First-principles data

BeZnS2 (Pmc21)
functional: HSE06+BSE
n at 589 nm including e–h interaction: 2.526